Ti3TaCo8 [P-4m2], Fe substituting for Co (site 1 of 2), 6.25% Fe
functional: SOGGA11
DOS near E<sub>F</sub> (about ±0.4 eV): 1.432 states/eV per atom
spin polarization near the Fermi level: -1.43 %
maximum spin magnetic moment on a single atom: 0.402 Bohr magnetons